DFT results

Mg2Zn3O5 (C2/m), F substituting for O (site 1 of 3), 1 in 15 by SevenNet-0+D3(BJ) (machine-learned potential) -> energy of substitution 1.08 eV
monoclinic ordered In₀.₆Ga₀.₄Sb (C2), (100) facet, d_slab = 20.1 Å by GGA-PBEsol -> average nearest-neighbour interatomic distance 2.743 Å, slab thickness between the outermost nuclei 19.12 Å, shortest interatomic distance 2.643 Å
cinnabar-type CdTe (P3221), (10-10) surface, 5.3 Å film by GGA-PBE -> IP 5.15 eV [measured: CdTe (phase not stated): ionisation energy 5.78 eV (photothreshold)]
CuPt-ordered In₀.₅Ga₀.₅P (R3m), (112̄0) facet, d_slab = 4.1 Å by GGA-PBEsol -> calculated band gap 1.93 eV [measured: bulk In0.5Ga0.5P (CuPt-ordered, R3m): band gap 1.8 eV (298 K, spontaneously ordered sample, approximate value)]